compound & space group & method & result \\
\hline
trigonal HgBiAs & P3m1, No. 156 & r²SCAN+rVV10 & width of the hyperbolic range of photon energy 0.00 eV; chroma C* 1; lightness L* 87; redness a* 1; yellowness b* 1; least plasma energy over polarisations 4.44 eV \\
cubic Y$_4$Ir$_7$Ge$_6$ & Im$\bar{3}$m, No. 229 & r2SCAN & width of the hyperbolic range of photon energy 0.00 eV; chroma C* 5; lightness L* 77; redness a* -5; yellowness b* 0.9; least plasma energy over polarisations 2.52 eV \\
TaNi2Rh & Amm2 & r2SCAN & width of the hyperbolic range of photon energy 0.00 eV; chroma C* 1; lightness L* 82; redness a* -1; yellowness b* 0.0; least plasma energy over polarisations 2.05 eV \\
monoclinic Hf$_2$Ti$_3$C$_4$ & C2/m, No. 12 & r2SCAN & width of the hyperbolic range of photon energy 0.00 eV; chroma C* 2; lightness L* 72; redness a* 2; yellowness b* -1; least plasma energy over polarisations 2.55 eV \\
tetragonal SrLaBi & I4/mmm, No. 139 & r²SCAN+rVV10 & width of the hyperbolic range of photon energy 0.36 eV; chroma C* 5; lightness L* 67; redness a* 0.00; yellowness b* -5; least plasma energy over polarisations 0.73 eV \\
tetragonal La$_4$Cu$_3$Sb$_8$ & I$\bar{4}$2m, No. 121 & r2SCAN & width of the hyperbolic range of photon energy 0.42 eV; chroma C* 1; lightness L* 71; redness a* 0.00; yellowness b* -1; least plasma energy over polarisations 1.45 eV \\
orthorhombic Sc$_4$GeS$_2$ & Pnma, No. 62 & r2SCAN & width of the hyperbolic range of photon energy 0.00 eV; chroma C* 6; lightness L* 68; redness a* -2; yellowness b* -5; least plasma energy over polarisations 1.11 eV \\
hexagonal InZr$_3$N$_2$ & P6$_3$/mmc, No. 194 & r2SCAN & width of the hyperbolic range of photon energy 0.00 eV; chroma C* 4; lightness L* 81.5; redness a* 3; yellowness b* 3; least plasma energy over polarisations 2.64 eV \\
monoclinic Ta$_{11}$W$_5$ & Pm, No. 6 & r2SCAN & width of the hyperbolic range of photon energy 0.00 eV; chroma C* 1; lightness L* 76; redness a* 0.00; yellowness b* 1; least plasma energy over polarisations 7.07 eV \\
CaCu5-type YFe$_5$ & - & r2SCAN & width of the hyperbolic range of photon energy 0.00 eV; chroma C* 2; lightness L* 78.3; redness a* 1; yellowness b* 2; least plasma energy over polarisations 4.21 eV \\
Mg4FeRh5 & P4/mmm & r2SCAN & width of the hyperbolic range of photon energy 0.00 eV; chroma C* 1; lightness L* 79; redness a* 1; yellowness b* 0.0; least plasma energy over polarisations 4.07 eV \\
rhombohedral Hf$_3$N & R$\bar{3}$c, No. 167 & r2SCAN & width of the hyperbolic range of photon energy 0.00 eV; chroma C* 1; lightness L* 75; redness a* -1; yellowness b* 1; least plasma energy over polarisations 2.55 eV \\
A15 V3As & Pm-3n & r2SCAN & width of the hyperbolic range of photon energy 0.00 eV; chroma C* 2; lightness L* 83; redness a* 1; yellowness b* 1; least plasma energy over polarisations 2.40 eV \\
SrGa2 & P6/mmm & r2SCAN & width of the hyperbolic range of photon energy 0.00 eV; chroma C* 17; lightness L* 72; redness a* 13; yellowness b* 11; least plasma energy over polarisations 2.72 eV \\
trigonal Fe$_5$Si & P$\bar{3}$m1, No. 164 & r2SCAN & width of the hyperbolic range of photon energy 0.00 eV; chroma C* 7; lightness L* 78; redness a* 5; yellowness b* 5; least plasma energy over polarisations 4.31 eV \\
tetragonal Hf$_4$NiBi$_2$ & I4/mcm, No. 140 & r2SCAN & width of the hyperbolic range of photon energy 0.00 eV; chroma C* 4; lightness L* 74; redness a* 2; yellowness b* 4; least plasma energy over polarisations 1.99 eV \\
monoclinic SrCaPt & P2$_1$/c, No. 14 & r2SCAN & width of the hyperbolic range of photon energy 0.00 eV; chroma C* 19; lightness L* 75; redness a* 0.00; yellowness b* 19; least plasma energy over polarisations 2.21 eV \\
tetragonal HfNbN & P4/nmm, No. 129 & r2SCAN & width of the hyperbolic range of photon energy 0.00 eV; chroma C* 21; lightness L* 76.6; redness a* 7; yellowness b* 20; least plasma energy over polarisations 4.33 eV \\
orthorhombic Y$_3$Cu$_2$Ga$_3$ & Cmcm, No. 63 & r2SCAN & width of the hyperbolic range of photon energy 0.00 eV; chroma C* 10; lightness L* 75; redness a* 1; yellowness b* 10; least plasma energy over polarisations 2.40 eV \\
tetragonal Cr$_2$VO$_6$ & P4$_2$/mnm, No. 136 & r2SCAN & width of the hyperbolic range of photon energy 0.00 eV; chroma C* 15; lightness L* 50; redness a* 9; yellowness b* -12; share of sunlight that a flat surface absorbs 69 % \\
orthorhombic ZrPd$_2$ & Immm, No. 71 & r²SCAN+rVV10 & width of the hyperbolic range of photon energy 0.00 eV; chroma C* 6; lightness L* 68; redness a* 1; yellowness b* -5; least plasma energy over polarisations 3.66 eV \\
orthorhombic Ti$_3$AlO & Cmcm, No. 63 & r2SCAN & width of the hyperbolic range of photon energy 0.00 eV; chroma C* 3; lightness L* 77.7; redness a* -1; yellowness b* 2; least plasma energy over polarisations 2.12 eV \\
Sc2InS & R-3m & r²SCAN+rVV10 & width of the hyperbolic range of photon energy 0.00 eV; chroma C* 10; lightness L* 79; redness a* -1; yellowness b* 10; least plasma energy over polarisations 3.12 eV \\
Nb2Se & P4/nmm & r²SCAN+rVV10 & width of the hyperbolic range of photon energy 0.00 eV; chroma C* 5; lightness L* 76; redness a* 1; yellowness b* 5; least plasma energy over polarisations 2.05 eV \\